Calculated properties

IrSi (Pnma), Ta migration by the vacancy mechanism, on Ir's site, paired with a vacancy of Ir, axes b < a < c by optB86b-vdW on r²SCAN geometries (remark: not checked against measurements; an upper bound; activation energies built on it missed their lab check) -> E_m along [010] 3.09 eV, upper limit of the migration energy within the (100) plane 3.46 eV, upper bound on the 3D migration barrier 3.56 eV, highest transition-state energy among the impurity hops, referenced to the ground-state impurity–vacancy complex 3.09 eV
cubic Zn4SeS3 (P-43m), Se-site C, chemically ordered alloy, growth conditions giving the lowest formation energy, Δμ(C) = 0 eV, Δμ(Se) = -1.7 eV with respect to elemental C and Se by r²SCAN with HSE06 band edges (remark: an unsure finite-size correction; not checked against measurements) -> defect formation energy ΔH_D,q (q = +4, E_F = E_V) 3.30 eV
near-interface In vacancy in Al2O3/In0.5Ga0.5As(110), 2.6 Å into the In0.5Ga0.5As from interface 2, the lower (110) face of In0.5Ga0.5As against Al2O3, at a site bonded to 4 As, Fermi level at the VBM of In0.5Ga0.5As, against tetragonal In by r²SCAN (remark: one site in one model; includes a wider rearrangement of the stack; the carrier is trapped on other atoms nearby; the defect moves or rebonds away from this site; not converged with the cell's size; an unsure charge correction; not checked against measurements) -> E_f (q = -2) 1.94 eV
gas-phase ion-pair formation e⁻ + PMe2(OiPr) → PMe(OiPr)⁺ + CH3⁻ + e⁻ by ωB97M-V//ωB97X-D3(BJ) (remark: not checked against measurements) -> thermodynamic threshold (T = 0 K) 9.80 eV
hydroxylated wurtzite ZnO(0001), with 5.6 bridging OH per nm², C atom (in C6H15InN; bonded to 3 H and In) of the adsorbed product of the step O-H* + InMe2(dmp) → O-InMe(dmp)* + CH4 (dmp = 3-dimethylaminopropyl), coverage 0.92 per nm² by r²SCAN ΔSCF on r²SCAN+rVV10 geometries (remark: not checked against measurements; the slab has an unscreened polarization field; the product may have lower forms) -> core-level C 1s binding-energy shift (relative to C bonded to 3 H and In in gaseous InMe2(dmp)) -1.55 eV, initial-state part of the C 1s shift (relative to C bonded to 3 H and In in gaseous InMe2(dmp)) -0.51 eV, final-state (screening) part of the C 1s shift (relative to C bonded to 3 H and In in gaseous InMe2(dmp)) -1.04 eV
4H-SiC (P63mc), Sc on Si's site next to a vacancy of C, 4H polytype, charge 0, spin 1/2, on the hexagonal site of C and the quasi-cubic site of Si, about Cs symmetry, nucleus: Si with 4 C at 1.88 to 1.89 Å, 6.28 Å from the atom with the most spin, mean of 2 alike by PBEsol on HSE06 geometries -> atomic spin population (Voronoi partitioning) 0.010 electrons
wurtzite aluminium nitride (P63mc), Al-site Zr next to Al-site Zr, charge -1, spin 1/2, about Cs symmetry, nucleus: N with 3 Al at 1.83 to 1.87 Å and 1 Zr at 2.12 Å, 2.12 Å from the atom with the most spin, mean of 2 alike by HSE -> nitrogen-14 hyperfine interaction tensor eigenvalue closest to zero -0.34 MHz, ¹⁴N principal hyperfine coupling constant (middle by magnitude) -0.68 MHz, A(¹⁴N) principal value (largest in magnitude) 3.14 MHz, core spin-polarisation contribution to the ¹⁴N Fermi contact term -0.81 MHz
gaseous B(OH)3, name: trihydroxyborane by binary-encounter-Bethe (BEB) theory on G0W0 levels//ωB97X-D3(BJ) (remark: this method missed its lab check) -> maximum total EI cross section 7.38 Å²